Within r²SCAN + T-matrix and Boltzmann transport, Se_N in beta-N4Si3 (isotropic average, defects of charge -1 at the N(2c) site on the C_3 axis, excluding scattering by free carriers) (remark: this method missed its lab check on dopants that give free carriers; the defect's scattering is probably a little low; may not be converged in the phonon mesh; this method makes the pure crystal's conductivity far too high; a defect's relative effect may be much too large) is found to have a concentration of defects at which the phonon thermal conductivity at 300 K falls by 10% of 2.8e+18 cm⁻³ and a concentration of defects at which the phonon thermal conductivity at 300 K falls by 50% of 4.4e+19 cm⁻³.
Within r²SCAN + T-matrix and Boltzmann transport, F_i in cubic C (Fd-3m) (defect charge -1, carrier-phonon scattering not included) (remark: this method missed its lab check on dopants that give free carriers; may not be converged in the phonon mesh; rough, as an atom is too loosely held to be harmonic) is found to have a concentration of defects at which the phonon thermal conductivity at 300 K falls by 10% of 2.8e+18 cm⁻³ and a concentration of defects at which the phonon thermal conductivity at 300 K falls by 50% of 4.7e+19 cm⁻³.
C_i in cubic MgO (Fm-3m) (defect charge +4, carrier-phonon scattering not included) was studied in HSE06 (partly with r²SCAN force constants) + T-matrix and Boltzmann transport (remark: the same calculation in r2SCAN missed its lab check on dopants that give free carriers; the defect's scattering is probably a little low), where its concentration of defects at which the phonon thermal conductivity at 300 K falls by 10% equals 1.3e+19 cm⁻³ and its concentration of defects at which the phonon thermal conductivity at 300 K falls by 50% equals 1.8e+20 cm⁻³.
Within HSE06 (partly with r²SCAN force constants) + T-matrix and Boltzmann transport, Gd on Zn's site in ZnInGaO4 (R3m) (ordered model, charge +1, no free-carrier scattering, averaged over directions) (remark: the same calculation in r2SCAN missed its lab check on dopants that give free carriers; the defect's scattering is probably a little low; the real, disordered material conducts heat much less well) is found to have a concentration of defects at which the phonon thermal conductivity at 300 K falls by 10% of 1.5e+19 cm⁻³ and a concentration of defects at which the phonon thermal conductivity at 300 K falls by 50% of 3.7e+20 cm⁻³.
F_i in corundum-type Ga2O3 (q = -1, w/o free-carrier scattering, directional avg.) was studied in PBEsol (partly with r²SCAN force constants) + T-matrix and Boltzmann transport (remark: the same calculation in r2SCAN missed its lab check on dopants that give free carriers; the defect's scattering is probably a little low), where its concentration of defects at which the phonon thermal conductivity at 300 K falls by 10% equals 1.6e+20 cm⁻³.
Within HSE06 (partly with r²SCAN force constants) + T-matrix and Boltzmann transport, Na on C's site in 3C-SiC (F-43m) (charge +2, 1 unpaired electron, Na relaxed off the site, no free-carrier scattering) (remark: the same calculation in r2SCAN missed its lab check on dopants that give free carriers; the defect's scattering is probably a little low; leaves out scattering by the defect's spin or reorientation; from a small supercell, whose images affect the defect strongly; rough, as an atom is too loosely held to be harmonic) is found to have a concentration of defects at which the phonon thermal conductivity at 300 K falls by 10% of 2.6e+18 cm⁻³ and a concentration of defects at which the phonon thermal conductivity at 300 K falls by 50% of 4e+19 cm⁻³.
Within PBEsol (partly with r²SCAN force constants) + T-matrix and Boltzmann transport, B_i in zincblende AsGa (F-43m) (defect charge -1, carrier-phonon scattering not included) (remark: the same calculation in r2SCAN missed its lab check on dopants that give free carriers; the defect's scattering is probably a little low; from a small supercell, whose images affect the defect strongly) is found to have a concentration of defects at which the phonon thermal conductivity at 300 K falls by 10% of 2.8e+18 cm⁻³ and a concentration of defects at which the phonon thermal conductivity at 300 K falls by 50% of 4.4e+19 cm⁻³.
Bismuth incorporated on the aluminum sublattice in alpha-Al₂O₃ (R-3c, no. 167) (charge state +2, free-carrier scattering neglected, directionally averaged) was studied in HSE06 (partly with r²SCAN force constants) + T-matrix and Boltzmann transport (remark: the same calculation in r2SCAN missed its lab check on dopants that give free carriers; the defect's scattering is probably a little low; may not be converged in the phonon mesh), where its concentration of defects at which the phonon thermal conductivity at 300 K falls by 10% equals 1.2e+19 cm⁻³ and its concentration of defects at which the phonon thermal conductivity at 300 K falls by 50% equals 2.1e+20 cm⁻³.
Within PBEsol (partly with r²SCAN force constants) + T-matrix and Boltzmann transport, C_i in zincblende GaP (charge state +1, 1 unpaired electron, free-carrier scattering neglected) (remark: the same calculation in r2SCAN missed its lab check on dopants that give free carriers; the defect's scattering is probably a little low; leaves out scattering by the defect's spin or reorientation; from a small supercell, whose images affect the defect strongly) is found to have a concentration of defects at which the phonon thermal conductivity at 300 K falls by 10% of 1.4e+18 cm⁻³ and a concentration of defects at which the phonon thermal conductivity at 300 K falls by 50% of 2.9e+19 cm⁻³.
Within r²SCAN + T-matrix and Boltzmann transport, Pd_Al in 2H-AlN (q = -3, w/o free-carrier scattering, directional avg.) (remark: this method missed its lab check on dopants that give free carriers; the defect's scattering is probably a little low) is found to have a concentration of defects at which the phonon thermal conductivity at 300 K falls by 10% of 2e+18 cm⁻³ and a concentration of defects at which the phonon thermal conductivity at 300 K falls by 50% of 2.8e+19 cm⁻³.
Within r²SCAN + T-matrix and Boltzmann transport, interstitial Ni in rutile SnO2 (P42/mnm) (charge +2, 2 unpaired electrons, no free-carrier scattering, averaged over directions) (remark: this method missed its lab check on dopants that give free carriers; the defect's scattering is probably a little low; leaves out scattering by the defect's spin or reorientation) is found to have a concentration of defects at which the phonon thermal conductivity at 300 K falls by 10% of 2.1e+19 cm⁻³ and a concentration of defects at which the phonon thermal conductivity at 300 K falls by 50% of 3.1e+20 cm⁻³.